DFT results

Pb3SnSe3Te in Amm2, neutral Se vacancy (next to 4 Pb and 2 Sn), 32-atom cell | HSE06 hybrid DFT | calculated gap between filled and empty levels 0.000 eV
Hf2Zr2WC5 in R3m, Mo substituting for Hf (site 2 of 2), 1 in 6 | r2SCAN+SOC (remark: doubtful: the cells may differ in a second way, such as a distortion that only some of them made, so their differences needn't come from the stated change) | density of states within about 0.4 eV of the Fermi level 0.245 states/eV per atom
Mg2Y3Al in P-3m1, trigonal, Au substituting for Mg (Au(Mg)), 1 in 12 | DFT (PBEsol) | density of states within about 0.4 eV of the Fermi level 0.855 states/eV per atom
ordered ZrSe0.75Te1.25 in Pm, monoclinic | r2SCAN+SOC (remark: doubtful: it includes the strain energy of another functional's geometry) | formation energy -1.25 eV per atom
AgCuO2(001) slab in P2_1/c, monoclinic, 4.8 Å film | r2SCAN meta-GGA | surface energy 1.03 J/m²
ordered TaSe0.25S2.75 in Pm, monoclinic | PET-OMat-S (machine-learned potential) (remark: doubtful: it includes the strain energy of another functional's geometry) | formation energy -0.78 eV per atom
Sc2O in P-3m1, (11-20) surface, 6.4 Å film | HSE06 hybrid DFT | density of states within about 0.2 eV of the Fermi level 0.387 states/eV per atom
HgGaSbTe(11-20) slab in R3m, rhombohedral, 8.9 Å film | r2SCAN meta-GGA | electron affinity 4.06 eV
Ga2AlP3 in P3m1, trigonal, neutral Ga-on-P antisite (Ga(P)) (site 1 of 6), 36-atom cell, from the pure elements | PET-OMat-S (machine-learned potential) | formation energy 2.46 eV
TiAuZn2 in Fm-3m, cubic | DFT (PBEsol) | density of states within about 0.2 eV of the Fermi level 0.764 states/eV per atom | mean Fermi velocity 2.677 10⁵ m/s | shear modulus (Hill average) 45.59 GPa | Young's modulus (Hill average) 123.6 GPa | elastic constant C11 168.5 GPa | elastic constant C12 129.3 GPa
C40 chromium disilicide, Ag substituting for Si (Ag(Si)), 1 in 18 | PBEsol+DMFT | largest lasting moment of a d shell in the paramagnet 0.316 μB | largest instantaneous moment of a d shell 1.895 μB
PbSe3 in Pnma, orthorhombic, neutral Se vacancy (V(Se)) (2-fold site), 32-atom cell, Pb-rich | PET-OMAD-S (machine-learned potential) | formation energy 0.38 eV
chalcopyrite ZnSiP2 in I-42d, Ge substituting for Si, 1 in 8 | DFT-LDA (remark: doubtful: it includes the strain energy of another functional's geometry) | substitution energy 0.46 eV
La2RhAs2 in P6_3/mmc, hexagonal, Ru substituting for Rh (Ru(Rh)), 1 in 6 | HSEsol | density of states within about 0.4 eV of the Fermi level 0.307 states/eV per atom
D019 Co3Pt, neutral Pt vacancy (V(Pt)), 24-atom cell | r2SCAN meta-GGA | mean outward shift of the defect site's first shell of neighbours -0.049 Å | largest shift of a host atom 0.058 Å
scandium orthoaluminate perovskite, Ca substituting for Sc (Ca(Sc)), 1 in 8 | BEEF-vdW (remark: doubtful: it includes the strain energy of another functional's geometry) | substitution energy 3.74 eV